First-principles data

RPBE gives a (010)-oriented surface of Ag2HgGeTe3S [Cm] (remark: relaxed again to an a axis 9% longer than its try's) an adsorption energy of H by RPBE of 0.56 eV.
r²SCAN gives Ba2O(SO4) [P21/c] a net moment of 0.00 μB/atom.